Calculated properties

Au2InBi [Pm, #6] by HSE -> calculated E_g^SOC 0.00 eV
Ti3RhC2 [P63/mmc] by r²SCAN -> ΔH_f -0.90 eV per atom
Rb3AgSe2 [R-3c, #167] by r²SCAN+rVV10 -> electron effective mass m* 0.37 mₑ
Ca2Pt3CuAs4 [P-4m2] by r²SCAN -> real permittivity ε′ at 633 nm -4.8, ε″(633 nm) 8.5
TiVGa2 [P4/mmm, #123] by r²SCAN -> Im ε_inter at ħω = 0.5 eV 35, Im ε_inter at ħω = 0.75 eV 28, Im ε_inter at ħω = 1 eV 36, Im ε_inter at ħω = 1.25 eV 27, Im ε_inter at ħω = 1.5 eV 21, Im ε_inter at ħω = 2 eV 18
ScAl8 [I4/mmm, #139] by r²SCAN -> absorption cross section per unit volume of a small sphere in water from 400 to 700 nm 6.2 μm²/μm³, absorption cross section per unit volume of a small sphere in water from 700 to 1350 nm 1.7 μm²/μm³
Na3BiCl6 [R-3, #148] by r²SCAN+rVV10 -> m* of holes parallel to the (001) plane 9.1 mₑ, c-axis hole effective mass 2.2 mₑ
CaRhSn [P4/nmm, #129] by r²SCAN -> N(E_F) 0.59 per eV per atom
Ag2TeSeS2 [Cc, #9] by r²SCAN -> ΔH_f -0.09 eV per atom
KMgScS3 [P21/m, #11] by HSE -> calculated direct gap E_g^dir 3.26 eV, calculated E_g^SOC 3.26 eV
C12H12CoN10O10S2 [P-1, #2] by r²SCAN+rVV10 -> electric field gradient V_zz at Co 12.8 ×10²¹ V/m², asymmetry parameter of the electric field gradient at Co 0.99, magnitude of e²qQ/h at the Co site 130 MHz, highest zero-field quadrupole resonance frequency of the Co nuclei 24.9 MHz, electric field gradient V_zz at S -7.47 ×10²¹ V/m², asymmetry parameter of the electric field gradient at S 0.45
Rb2CuAuO4 [Amm2, #38] by r²SCAN -> electron effective mass for density of states calculations 2.5 mₑ, effective density of states in the conduction band at 300 K 9.7e+19 cm⁻³, energy offset of the second conduction band from the first 1.22 eV, hole mass 2.5 mₑ, density of states effective mass of holes 7.6 mₑ, VB effective density of states at 300 K 5.3e+20 cm⁻³
BaAlBi2 [Cmcm, #63] by r²SCAN+rVV10 -> Bader volume averaged over Ba sites 30.8 Å3, Bader volume averaged over Al sites 15.8 Å3, Bader volume averaged over Bi sites 43.7 Å3
V13Mo3 [Amm2, #38] by r²SCAN -> perceptual lightness L* 80, a* (CIELAB colour) -1, CIELAB b* 4, C*_ab 4
NaAu(IO3)4 [P1, #1] by r²SCAN -> ratio of bulk modulus to shear modulus 1.52, longitudinal elastic wave velocity (v_l) 2.81 km/s, transverse acoustic velocity 1.66 km/s, average sound velocity 1.84 km/s, Debye temperature 219 K, minimal lattice thermal conductivity (k_min) 0.55 W m⁻¹ K⁻¹
NiRu4Ir4 [I4/mmm, #139] by r²SCAN -> N_3d(E_F) of Ni in states/(eV·Ni atom) 0.59, N_4d(E_F) of Ru in states/(eV·Ru atom) 0.93, N_5d(E_F) of Ir in states/(eV·Ir atom) 0.69
Ba2GaZrTe5 [Cmc21, #36] by r²SCAN+rVV10 -> ΔH_f -1.32 eV per atom
HfTaCN [R3m, #160] by r²SCAN -> single-crystal elastic constant C11 542 GPa, single-crystal elastic constant C12 168 GPa, single-crystal elastic constant C13 190 GPa, single-crystal elastic constant C33 507 GPa, single-crystal elastic constant C44 206 GPa, single-crystal elastic constant C14 39.8 GPa
PuTa4O11 [P6322, #182] by r²SCAN+U -> saturation magnetization 0.33 T, Fermi-level spin polarization 86 %
K2TlRh3F12 [R-3m] by r²SCAN -> m* of holes parallel to the (001) plane 17 mₑ, c-axis hole effective mass 4.1 mₑ
C20H13ClN2O3S [P-1, #2] by r²SCAN+rVV10 -> electric field gradient V_zz at S -27.3 ×10²¹ V/m², asymmetry parameter of the electric field gradient at S 0.61, magnitude of e²qQ/h at the S site 45.9 MHz, highest zero-field quadrupole resonance frequency of the S nuclei 24.3 MHz, electric field gradient V_zz at Cl 35.8 ×10²¹ V/m², asymmetry parameter of the electric field gradient at Cl 0.15
Fe3VSb2(PO4)6 [P1] by r²SCAN+U -> m(V) -1.54 μ_B
La3Ni4Si4 [Immm, #71] by r²SCAN -> intraband plasma frequency 3.25 eV, rms band velocity at the Fermi level 3.13 ×10⁵ m/s, resistivity–mean free path product (ρλ) 16.0 ×10⁻¹⁶ Ω m², plasma frequency along the direction where it is lowest 2.70 eV, highest plasma frequency ω_p in any direction 3.61 eV, resistivity scaling figure of merit ρλ for the best axis 12.7 ×10⁻¹⁶ Ω m²
Hf2TiAlC [P4/mmm, #123] by r²SCAN -> cell volume per atom 16.6 Å³ per atom